We ran PET-OMat-S (machine-learned potential) on a neutral calcium-on-magnesium antisite in CaMgH4 (P21/m, monoclinic) (24-atom cell, chemical potentials of the pure elements) and found that its formation energy E_f is -1.0 eV.